{"compound": "tetragonal Hf2AgCu", "space_group": "P4/mmm, No. 123", "method": "rMS-RPBEl", "calculated bandgap energy [eV]": 0.00}
{"compound": "orthorhombic ordered Cd0.75Zn0.25Te", "space_group": "Amm2, No. 38", "system": "-1.5% [100] uniaxial strain", "method": "HSE06", "volume per atom [Å³/atom]": 33.5}
{"compound": "tetragonal ordered Cd0.75Zn0.25Se", "space_group": "P-4m2, No. 115", "method": "MS1", "calculated bandgap energy [eV]": 1.02}
{"compound": "Zr3CN2", "space_group": "P-62m", "method": "r2SCAN+D3(BJ)-ATM", "calculated bandgap energy [eV]": 0.00}
{"compound": "rhombohedral AcGaF6", "space_group": "R-3m, No. 166", "system": "under an applied pressure of 12 GPa", "method": "PBEsol", "lowest zone-center optical phonon frequency (negative if imaginary) [cm^-1]": -111.2}
{"compound": "monoclinic Zr6Al2GaC3", "space_group": "C2/m, No. 12", "system": "(001)-plane biaxial strain: -2%", "method": "r²SCAN", "length of lattice vector a [Å]": 5.637, "unit-cell parameter b [Å]": 9.762, "cell parameter along the c axis [Å]": 7.516, "mass density [g/cc]": 5.862, "average nearest-neighbor distance [Å]": 2.459, "minimum first-shell coordination distance d_min of Zr [Å]": 2.275}
{"compound": "tetragonal AgCuZnPbSe4", "space_group": "I-4, No. 82", "method": "r²SCAN", "remark": "without LO-TO splitting", "maximum zone-center phonon frequency (no LO-TO splitting) [cm^-1]": 203}
{"compound": "CsBe4P3", "space_group": "P4/mmm", "system": "+1% uniaxial strain along [100]", "method": "MACE-MPA-0 (machine-learned potential)", "volume per atom [Å³/atom]": 17.1}